Computed values

formula	system	functional	remark	result
bare β-Si3N4 (0001) surface	surface Si atom (bonded to 3 N, and to O of the adsorbate; 0.3 Å below the adsorbate-free surface's top heavy atom; Si-N 1.61 to 1.78 Å, Si-adsorbate O 1.83 Å) beside intact adsorbed hexafluoroacetylacetone (enol), at a coverage of 0.67/nm²	r2SCAN ΔSCF on r2SCAN+rVV10 geometries	its lab check passed, but had no case like this; the surface is metastable, as it has a lower form; at best metastable, as a reacted form is lower	core-level Si 2p3/2 binding energy (from the vacuum level of the adsorbate-free surface, calibrated to one measured line) 107.36 eV; core-level Si 2p3/2 binding-energy shift (relative to the substrate's own line) 0.55 eV; initial-state part of the Si 2p3/2 shift (relative to the substrate's own line) 0.46 eV; final-state (screening) part of the Si 2p3/2 shift (relative to the substrate's own line) 0.09 eV
bare monoclinic HfO2(-111)	Si atom (in SiH3; bonded to 3 H, and to O of the surface) of reacted SiH3Cl (split into SiH3 (on O) and Cl (on Hf)), coverage 0.76 per nm²	r2SCAN ΔSCF on r2SCAN+rVV10 geometries	its lab check passed, but had no case like this; other products may be lower	core-level Si 2p3/2 binding energy (from the vacuum level of the adsorbate-free surface, calibrated to one measured line) 106.58 eV
non-crystalline SiO2 carrying 4.1 fluorine atoms per nm² of surface	surface Si atom (bonded to F and 3 O, and to N of the adsorbate; 1.4 Å below the adsorbate-free surface's top heavy atom) beside intact adsorbed 1,2,4-triazole, at a coverage of 0.69/nm²	r2SCAN ΔSCF on r2SCAN+rVV10 geometries	its lab check passed, but had no case like this; one small patch, and a learned potential made the glass; the surface is metastable, as it has a lower form	core-level Si 2p3/2 binding energy (from the vacuum level of the adsorbate-free surface, calibrated to one measured line) 109.54 eV; core-level Si 2p3/2 binding-energy shift (relative to the substrate's own line) 0.03 eV; initial-state part of the Si 2p3/2 shift (relative to the substrate's own line) 0.07 eV; final-state (screening) part of the Si 2p3/2 shift (relative to the substrate's own line) -0.04 eV
bare, unpassivated NiSi(010) (space group No. 62, Pnma setting, b shortest)	surface Si atom (bonded to 4 Ni and Si, and to N of the adsorbate; 0.1 Å above the adsorbate-free surface's top heavy atom) beside intact adsorbed SiH2(NHtBu)2, at a coverage of 0.44/nm²	PBEsol ΔSCF on r2SCAN+rVV10 geometries	its lab check passed, but had no case like this; the thin slab distorts; the surface is metastable, as it has a lower form	core-level Si 2p3/2 binding energy (from the Fermi level, calibrated to one measured line) 100.08 eV; core-level Si 2p3/2 binding-energy shift (relative to the substrate's own line) 0.32 eV
uncovered (100) face of Si0.5Ge0.5, reconstructed into asymmetric dimers with primitive (2×2) periodicity	surface Si atom (bonded to Si and 2 Ge, and to F of the adsorbate; 0.5 Å below the adsorbate-free surface's top heavy atom; one of 2 alike) beside reacted WF6 (split into F5W (on Ge and Si) and F (on Si)), at a coverage of 0.82/nm²	PBEsol ΔSCF on r2SCAN+rVV10 geometries	its lab check passed, but had no case like this; one random arrangement of the alloy; other products may be lower; less sure, as electrons probably drifted into a level that the hole pulls down	core-level Si 2p3/2 binding energy (from the vacuum level of the adsorbate-free surface, calibrated to one measured line) 105.22 eV; core-level Si 2p3/2 binding-energy shift (relative to the substrate's own line) 0.93 eV